Simulation summary

| Formula | System | Functional | Remark | Q_Bader of Hf (ground state) [e] | Hf Bader charge (core-hole state, incl. hole charge) [e] | Initial-state ΔBE(Hf 4f7/2) range across like atoms (max − min) [eV] |
|---|---|---|---|---|---|---|
| hydroxylated monoclinic HfO2(001), with 7.6 bridging OH per nm² | surface Hf atom (bonded to 6 O, and to F of the adsorbate; 0.9 Å below the adsorbate-free surface's top heavy atom; one of 2 alike) beside reacted F2 (split into 2 × F (on Hf)), coverage 0.95 per nm² | r2SCAN on r2SCAN+rVV10 geometries | other products may be lower | 2.69 | 2.86 | 0.11 |